Calculated properties

r2SCAN predicts that the (100) surface plane of intermetallic CrRu4Ga3 in I4/mmm has an electron work function of 4.70 eV.

r2SCAN+U gives vanadium tungsten oxide (V2WO6) in P4_2/mnm an elastic shear modulus of 99.7 GPa and an elastic modulus (E) of 261 GPa.

r2SCAN gives lithium nickel nitride (Li7Ni2N3) in P-3m1 an elastic shear modulus of 39 GPa and an elastic modulus (E) of 97 GPa.

r2SCAN+U predicts that pyrochlore Mn2Sb2O7 has a formation enthalpy of -1.80 eV atom⁻¹.

r2SCAN gives TiGe3N5 in P2_1/m a calculated VBM–CBM gap of 1.25 eV.

PBEsol gives Co2TiIn in Fm-3m a crystal density of 8.67 g/cm³, an energy above the convex hull of competing phases of -10 meV atom⁻¹ and a total density of states (TDOS) at EF of 0.40 per eV per atom.

r2SCAN gives AgCuSe3 in C2/c a crystal density of 5.99 g/cm³, an energy above the convex hull of competing phases of 112 meV atom⁻¹, a cohesion energy of 2.89 eV atom⁻¹ and a total density of states (TDOS) at EF of 0.39 per eV per atom.

r2SCAN predicts that ScGaHfO5 in Pm has a total magnetic moment per atom of 0.00 μB/atom.

r2SCAN gives cobalt nickel boride (CoNi2B2) in Pnnm a cell volume per atom of 8.3 Å3/atom.

r2SCAN predicts that intermetallic Lu2RuCd in Pm-3m has a formation enthalpy of -0.44 eV atom⁻¹.

r2SCAN+rVV10 gives zinc indium telluride (ZnInTe) in Pc a total magnetic moment per atom of 0.00 μB/atom.

r2SCAN+rVV10 predicts that Ga2AlSbTe6 in P1 has a crystal density of 5.50 g/cm³, an energy above the convex hull of competing phases of 20 meV atom⁻¹ and a cohesion energy of 3.10 eV atom⁻¹.

r2SCAN predicts that chromium iridium molybdenum oxide (Cr3Ir4MoO20) in P1 has a total magnetic moment per atom of 0.00 μB/atom.

r2SCAN predicts that Ti3Mn3GeSi2 in P-62m has a cell volume per atom of 14.7 Å3/atom.

r2SCAN gives copper ruthenium oxide (Cu3RuO5) in P2/m a crystal density of 6.40 g/cm³, an energy above the convex hull of competing phases of 40 meV atom⁻¹, a cohesion energy of 4.45 eV atom⁻¹ and a total density of states (TDOS) at EF of 0.16 per eV per atom.

r2SCAN gives ordered CrTe0.5Se0.5 in P-6m2 a cell volume per atom of 21.5 Å3/atom.

r2SCAN+rVV10 predicts that IrSbTe in P213 has an elastic shear modulus of 91 GPa and an elastic modulus (E) of 224 GPa.

the RPA on a second structure type (on r2SCAN's orbitals) gives NaAgSe in P4/nmm (type: half-Heusler) a RPA-calculated relative energy E_rel of the C1_b (half-Heusler) structure of 61 meV atom⁻¹ and an unsigned energy difference vs. the MgAgAs-type half-Heusler structure (RPA) of 61 meV atom⁻¹.

r2SCAN predicts that magnesium lead silicide (Mg6Pb2Si) in Immm has a cell volume per atom of 24.7 Å3/atom.

r2SCAN+U gives NaMnFe3W2O12 in R3 a stabilisation energy of the lowest-energy order found (collinear or non-collinear) with respect to the candidate's own magnetic order of 12.0 meV per magnetic atom, a noncollinear stabilization energy with the crystal structure held fixed of 14.6 meV per magnetic atom, an energy gain of noncollinear order over the lowest collinear state of 11.8 meV per magnetic atom, a noncoplanar energy gain ΔE vs. the lowest collinear or coplanar spin arrangement of 0.0 meV per magnetic atom and a stabilisation of the most favourable collinear or non-collinear magnetic structure with respect to FM of 197 meV per magnetic atom.

r2SCAN+rVV10 predicts that FeSnAs in P21 (remark: the magnetic order is undecided) has a site magnetic moment (max.) of 2.22 μ_B, a μ0M of 0.00 T, a magnitude of the spin polarization at the Fermi level of 0.00 % and a min(E_non-FM) − EFM of -86 meV per magnetic atom.

r2SCAN gives ordered Sc0.25Ga0.75N in Cm a crystal density of 5.59 g/cm³, an energy above the convex hull of competing phases of 247 meV atom⁻¹ and a cohesion energy of 4.75 eV atom⁻¹.

r2SCAN gives Zr4Ti3TaMn12Ni4 in R3 (remark: the magnetic order is undecided) a total magnetic moment per atom of 0.53 μB/atom.

r2SCAN gives Nb5N4 in P31m a crystal density of 8.28 g/cm³, an energy above the convex hull of competing phases of 49 meV atom⁻¹, a cohesion energy of 6.90 eV atom⁻¹ and a total density of states (TDOS) at EF of 0.29 per eV per atom.